Computed values

Calculations on triclinic ZnCs₂Po₂ (P1̄) with DSH yield a calculated energy gap of 2.49 eV.
Calculations on 2H-WSe2 (P63/mmc) (at 3 GPa) with DD-r2SCANH yield a calculated energy gap of 1.23 eV. When WSe2 (P63/mmc) at ambient pressure is measured, the band gap is 1.2 eV (indirect).